Computed values

TaAu$_5$ (010) surface in Amm2, #38, 8.4 Å thick by DFT-LDA (remark: doubtful: the cells may differ in a second way, such as a distortion that only some of them made, so their differences needn't come from the stated change) => work function 5.05 eV